Calculated properties

product complex for the gas-phase abstraction reaction MoF5 + H → MoF4 + HF, triplet multiplicity
functional: PW6B95-D3(BJ)//ωB97X-D3(BJ)
remark: not checked against measurements
H(298 K) − ΣH(free reactants, 298 K): -217.0 kJ/mol